First-principles data

[vdW-DF-cx] Sn2Se3 [C2/m]: theoretical band gap = 0.00 eV
[PBEsol+DMFT] PtRu [R-3m]: theoretical band gap = 0.00 eV
[r²SCAN0] Mg₂ZnN₂ [I4/mmm, no. 139], (100) biaxial strain, ε = -2.4%: theoretical band gap = 2.00 eV
[evGW@r²SCAN] ordered Ba₀.₅Sr₂.₅SiO₅ [Fmm2, no. 42], -3.6% biaxial strain in (001), no Poisson relaxation: theoretical band gap = 6.32 eV
[HSE06] InGa₂SbAs₂ [Cm, no. 8]: theoretical band gap = 0.62 eV
[TM] ordered Cs₀.₅Na₀.₅CdP [P3̄m1, no. 164] (remark: doubtful: it relaxed to a cell whose proportions differ from the given one's by over 8%): theoretical band gap = 0.68 eV
[r2SCAN] K4BeP2 [R-3m]: theoretical band gap = 1.55 eV
[HISS] Ge5SSe2Te2 [R3m] (remark: doubtful: it relaxed to a cell whose proportions differ from the given one's by over 8%): theoretical band gap = 0.76 eV
[HSE06] BaLaGa2Ge2 [P-3m1]: theoretical band gap = 0.00 eV
[revM11] Ca₂AuAs [Fm3̄m, no. 225], fixed Ca₂AuSb cell: theoretical band gap = 3.69 eV
[HSE06] BaSrB₂O₅ [P1, no. 1]: theoretical band gap = 5.91 eV
[HSE06+D3(BJ)] ordered SnS₁.₅Se₀.₅ [P1̄, no. 2], (100) biaxial strain, ε = -0.8%: theoretical band gap = 1.48 eV
[HSE06] Hf5ZrGa2N2 [Amm2]: theoretical band gap = 0.00 eV
[PBEsol] barium metavanadate (BaV₂O₆) [C222, no. 21]: theoretical band gap = 2.78 eV
[WC] L12 TiAl3 [Pm-3m]: theoretical band gap = 0.00 eV [expt.: TiAl3 (phase not stated): band gap 0 eV (metallic, no gap)]
[HSE06] Ti₂Ni₃Pd₃ [C222, no. 21]: theoretical band gap = 0.00 eV